Simulation summary

1. wurtzite CoO(0001) with 5.7 bridging OH per nm² (a model of native cobalt oxide), reaction HfCl4 → HfCl3* + Cl* at a full inhibitor layer of (dimethylamino)trimethylsilane (bound by SiMe3(NMe2) + H* → SiC3H9* + C2H7N; 2.8 per nm²), 1.40 nm² periodic slab model: r2SCAN+rVV10 transition-state Hf–O distance (reacting atoms) 3.20 Å, transition-state Cl–Co distance (reacting atoms) 2.79 Å, transition-state Hf–Cl distance (reacting atoms) 2.42 Å, transition-state O–Co distance (reacting atoms) 2.08 Å